We ran r2SCAN+rVV10 on the reaction Al-O + HF → Al-F + H-O of one molecule with one Al-O bond in amorphous Al$_{2}$O$_{3}$ network (saddle-point configuration, one Al–O bond (1.88 Å) picked for low saddle-point energy, attacked Al bound to 5 O, leaving O shared by 3 Al, angles of 94° and 131° with this bond) (remark: a learned potential made the glass) and found that its q$_{Bader}$(attacked Al) is 2.52 e, its Bader charge on the leaving O atom is -1.61 e, its Bader charge of the fluorine from the molecule is -0.82 e and its QTAIM charge of the transferred H atom is 0.70 e.
When an In atom (bonded to 4 O; 2.91 Å from the defect) at interstitial H (charge -1; as a hydroxyl; nearest metals Zn at 2.4 Å, In at 2.6 Å, In at 2.6 Å, In at 2.9 Å and Zn at 3.2 Å) in low-density a-InGaZnO$_{4}$ (ρ = 4.75 g/cm³) is calculated with DFT (r2SCAN) (remark: not checked against measurements; a learned potential made the glass; it may ionize in a larger cell; metals trap two of the electrons, and in HSE06 such forms are almost never as stable as charge +1; without the cell's charged background, about 0.2 eV higher per unit of positive charge; with the core hole its sign may differ), the initial-state ΔBE(In 1s) vs. the In mean in the defect-free film is -0.22 eV and the change in the atom's initial-state In 1s binding energy on introducing the defect is -0.14 eV.
We ran harmonic transition-state theory on optB88-vdW//rev-vdW-DF2 on OH_ads → H_ads + O_ads on the (111) surface of rhodium (remark: the same calculation in rev-vdW-DF2 missed its lab check on barriers) and found that its lg(k$_{fwd}$/s⁻¹) at 200 °C is 3.8, its lg(k$_{fwd}$/s⁻¹) at 300 °C is 5.4, its lg(k$_{fwd}$/s⁻¹) at 400 °C is 6.6 and its log10 k$_{b}$ (s⁻¹ per site, unit coverages) at 300 °C is 2.8.
We ran B2GP-PLYP-D3(BJ)//ωB97X-D3(BJ) on the gas-phase dissociative ionization e⁻ + SnCl2(NMe2)2 → SnCl(NMe2)2 + Cl⁺ + 2 e⁻ (remark: not checked against measurements) and found that its E$_{th}$ (thermochemical, 0 K) is 16.49 eV.
When a freestanding HfO$_{2}$ membrane with (010) faces and 2 cation layers, derived from the polar oIII polymorph (Pca2_1) (bulk P along [001], 2 surface oxygen per face per 26 Å² cell replaced, each by 2 fluorine atoms) is calculated with one-shot HSE06 on r2SCAN+rVV10 orbitals and geometries (remark: not checked against measurements; the film left that phase as it relaxed, and what it became depends on the search; the k-mesh can miss a band edge), the energy from the valence band maximum to the vacuum level (average of both surfaces) is 8.58 eV, the χ (mean of both faces) is 2.02 eV and the theoretical energy band gap (counting any surface states) is 6.57 eV.
When the band of the rock of CH3 bonded to N (mixed with the rock of CH3 bonded to C; rock of CH2 bonded to C and N; the lower in wavenumber of 2 such; 7 modes per cell) at the reacting site after the step Hf(NEtMe)4 → Hf(NEtMe)3* + NEtMe* on bare α-quartz SiO2(0001), closed by siloxane bridges (cell area 1.4 nm²) is calculated with r2SCAN+rVV10 (remark: the product may have lower forms), the assigned motion's contribution to the vibrational band is 50 %.
When MoOCl$_{4}$ on O-terminated TiN(111), with a full O layer occupying the next N layer's sites (not dissociated, surface concentration 1.08E14 cm-2) is calculated with vdW-DF2 (remark: not checked against measurements; an idealized termination; a bond of the surface opens), the adsorbate binding energy E$_{b}$ (more negative = stronger binding) is -2.24 eV.
We ran DFT (r2SCAN) on the Zr vacancy in HfZrO$_{4}$ (Pc, no. 7) (total magnetization (μB): 0 for q = -2, 1 for q = -3, metastable minimum for q = -2) (remark: a lower electronic state was found; one charge is never the lowest (negative U); such values missed their lab check) and found that its Franck–Condon energy E$_{FC}$ in final charge state -2, from the ground-state geometry of initial charge state -3 is 1.22 eV, its S$_{HR}$ in charge state -2, from the geometry of charge state -3 is 22, its effective vibrational quantum ħΩ at charge -2 along the generalized coordinate Q between charge states -2 and -3 is 49 meV and its effective vibrational quantum ħΩ at charge -3 along the generalized coordinate Q between charge states -2 and -3 is 30 meV.
When the SiBr$_{2}$Cl$_{2}$ adsorbate on a Mo/Si-terminated (110) slab of tetragonal MoSi$_{2}$ is calculated with rev-vdW-DF2, the nearest-neighbour distance from adsorbate Si to surface Si is 2.50 Å, the shortest interfacial Cl–Mo bond, adsorbate Cl to surface Mo is 2.57 Å, the shortest interfacial Br–Mo bond, adsorbate Br to surface Mo is 2.67 Å, the longest Cl-Si bond length in the adsorbate is 2.32 Å and the longest Si-Br bond length in the adsorbate is 2.56 Å.
When T1-Mo$_{5}$Si$_{3}$ is calculated with r2SCAN + Boltzmann transport (remark: this method missed its lab check; the mean free path is too short for Boltzmann transport to be reliable), the electron mean free path λ along a at 295 K, from the ρλ product and the phonon-limited resistivity is 3.82 nm, the EMFP at 295 K, ∥ c (ρλ product / phonon-limited resistivity) is 3.68 nm, the electron mean free path along [100], weighted by contribution to the current, at 295 K is 4.24 nm and the current-weighted electron mean free path along the c axis at 295 K is 4.22 nm.
When gaseous La(OH) (name: hydroxolanthanum) is calculated with ωB97M-V//ωB97X-D3(BJ) (remark: not checked against measurements; not a one-electron transition, so may not be a spectrum's first strong band), the ionization energy without geometry relaxation is 5.34 eV.
We ran r2SCAN+rVV10 on the band of the antisymmetric deformation of CH3 bonded to N (mixed with the antisymmetric deformation of CH3 bonded to C; 6 modes per cell) at the reacting site after the step Si-H* + Hf(NEtMe)4 → Si-Hf(NEtMe)3* + HNEtMe on H–Si(100)(2×1) with one Si–H bond per dimer atom (cell area 1.2 nm²) (remark: the product may have lower forms) and found that its mean harmonic wavenumber weighted by IR intensity is 1474 1/cm and its harmonic frequency of the deuterated isotopologue (D replacing H) is 1057 1/cm.
When a single F adatom on bare GaN(10-10) is calculated with rev-vdW-DF2 (remark: the same calculation in r2SCAN+rVV10 missed its lab check on barriers), the E$_{d}$ (hopping, easiest direction) is 0.375 eV and the hopping diffusion barrier E$_{hop}$ along the next-easiest direction after the easiest is 2.134 eV.
We ran r2SCAN with semicore states on an O atom (bonded to 3 Ga at 1.88 to 1.99 Å) in amorphous form of Ga$_{2}$O$_{3}$ (pristine structure from quench run 3) (remark: such values missed their lab check; a learned potential made the glass) and found that its C_Q(¹⁷O) is 6.39 MHz.
We ran transition-state theory on r2SCAN+rVV10 on the reaction Ru(tmm)(CO)3 → Ru(tmm)(CO)2* + CO* (Ru(tmm)(CO)3 = tricarbonyl(trimethylenemethane)ruthenium) at a full inhibitor layer of acetic acid (bound by AcOH → C2H3O2* + ½ H2; 7.6 per nm²) on bare ruthenium(0001) (10 Pa gas pressure, 1.57 nm² cell) (remark: not checked against measurements; a surface atom is drawn up, over an unknown barrier; from a constrained structure, not a true saddle; its electronic state is in doubt; other bonds change too; with estimated vibrations) and found that its log₁₀ of the Arrhenius prefactor for the surface reaction starting from the adsorbed state, in s⁻¹, at 250 °C is 12.5 and its base-10 logarithm of the unimolecular rate constant from the adsorbed state in s⁻¹ at 250 °C is -45.4.
We ran RPBE//r2SCAN+rVV10 on the reaction 1/2 I2(g) → I(surface) on I/Cu(110) with 5.6 I atoms nm⁻² adsorbed on the originally clean surface (0.72 nm² surface cell) (remark: r2SCAN+rVV10 missed its lab check) and found that its cumulative average reaction energy up to this coverage, starting from zero is -1.33 eV and its mean energy of reaction for raising the coverage from 2.8 per nm² to this value is -1.22 eV.